Calculated properties

Formula & Case & Method & Remark & Minimum W–Ir separation [Å] & QTAIM (Bader) atomic charge of the W solute [e] & Additional expansion perpendicular to the boundary plane vs. the clean boundary [Å] \\
\hline
tungsten-containing Σ = 7 (321)[-111] symmetrical tilt boundary in face-centred cubic Ir & substitutional solute on the Ir site, 1.21 atoms nm⁻² & r²SCAN & the solute's site lies off the boundary plane & 2.61 & 1.37 & 0.01 \\